First-principles data

Fe<sub>2</sub>Li<sub>3</sub>Mn<sub>4</sub>O<sub>12</sub> (space group #2) was studied in DFT-r2SCAN, where its K<sub>0</sub> equals 135 GPa. Within DFT-r2SCAN, Zr32C31 (space group Pm-3m) (no spin) is found to have a computed band gap E<sub>g</sub> of 0.00 eV. Within optB86b-vdW, BrErSe (space group #59) is found to have a volumetric mass density of 6.06 g cm⁻³ and an E<sub>compound</sub> − E<sub>competing</sub> phases of -3 meV per atom. Within Boltzmann equation in r2SCAN, ilmenite CoO<sub>3</sub>Ti (temperature: 300) (remark: without scattering by spins) is found to have an average κ<sub>L</sub> at 300 K (BTE, r2SCAN) of 9.02 W/m·K, a lowest principal lattice thermal conductivity at 300 K from the phonon Boltzmann equation with r2SCAN force constants of 9.01 W/m·K and a max-to-min anisotropy ratio of the phonon thermal conductivity at 300 K from r²SCAN BTE calculations of 1.00. CaO<sub>3</sub>Sb (space group #146) was studied in G0W0 with the Bethe-Salpeter equation (from r2SCAN), where its lowest direct excitonic transition energy from G₀W₀ and the Bethe–Salpeter equation equals 3.54 eV and its computed exciton binding energy included in the optical gap equals 0.43 eV. The (001) surface plane of KNaNbO<sub>5</sub>Sm (space group #129) was studied in DFT-r2SCAN, where its surface energy per unit area equals 0.64 J/m^2. Within r2SCAN+rVV10, Pr4RuAg (space group F-43m) is found to have a K<sub>0</sub> of 57 GPa. Within DFT-HSE06, SrZnAsF (space group P4/nmm) is found to have a ΔH<sub>f</sub> of -2.03 eV/atom. The (100) surface plane of FeNbTe<sub>3</sub> (space group #11) was studied in r2SCAN+rVV10, where its surface energy per unit area equals 0.18 J/m^2. CaZnIn (space group Pnma) was studied in r2SCAN+rVV10, where its V/N equals 23.3 Å3/atom. Within DFT-r2SCAN, IrNb<sub>5</sub> (space group #65) is found to have a volumetric mass density of 10.57 g cm⁻³, an E<sub>compound</sub> − E<sub>competing</sub> phases of 27 meV per atom, a cohesive energy of the solid of 6.85 eV/atom and a D(E<sub>F</sub>) of 0.53 per eV per atom. Within DFT-HSE06, AsSe<sub>2</sub> (space group #5) is found to have a computed direct band gap of 1.98 eV.